Relaxed structures from a DFT study of a free-standing 0.64 nm thick (11-20) film of Al3Ir (P63/mmc); 3 atomic layers

They can include metastable forms, forms that only their symmetry keeps from distorting, and reference structures, such as a clean host or a free molecule. Many lattices were held, and may come from another functional.

A film (18 Al and 6 Ir atoms), relaxed in PBEsol:
24
Lattice="7.3947 0 0 0 7.7377 0 0 0 19.3" pbc="T T F"
Al 2.478 0.593 7.449
Al 7.287 1.934 7.414
Al 2.478 3.276 7.449
Al 4.916 4.462 7.449
Al 0.107 5.803 7.414
Al 4.916 7.145 7.449
Ir 4.821 1.934 7.664
Ir 2.574 5.803 7.664
Al 6.116 0.608 9.65
Ir 1.059 1.934 9.65
Al 3.535 1.934 9.65
Al 6.116 3.261 9.65
Al 1.279 4.477 9.65
Al 3.859 5.803 9.65
Ir 6.336 5.803 9.65
Al 1.279 7.13 9.65
Ir 4.821 1.934 11.636
Ir 2.574 5.803 11.636
Al 2.478 0.593 11.851
Al 7.287 1.934 11.886
Al 2.478 3.276 11.851
Al 4.916 4.462 11.851
Al 0.107 5.803 11.886
Al 4.916 7.145 11.851

A film (18 Al and 6 Ir atoms), relaxed in r2SCAN:
24
Lattice="7.3947 0 0 0 7.7377 0 0 0 19.3" pbc="T T F"
Al 7.296 1.934 7.423
Al 0.098 5.803 7.423
Al 2.486 0.599 7.462
Al 2.486 3.27 7.462
Al 4.909 4.468 7.462
Al 4.909 7.138 7.462
Ir 4.836 1.934 7.666
Ir 2.559 5.803 7.666
Al 6.123 0.614 9.65
Ir 1.084 1.934 9.65
Al 3.557 1.934 9.65
Al 6.123 3.255 9.65
Al 1.271 4.483 9.65
Al 3.838 5.803 9.65
Ir 6.31 5.803 9.65
Al 1.271 7.124 9.65
Ir 4.836 1.934 11.634
Ir 2.559 5.803 11.634
Al 2.486 0.599 11.838
Al 2.486 3.27 11.838
Al 4.909 4.468 11.838
Al 4.909 7.138 11.838
Al 7.296 1.934 11.877
Al 0.098 5.803 11.877
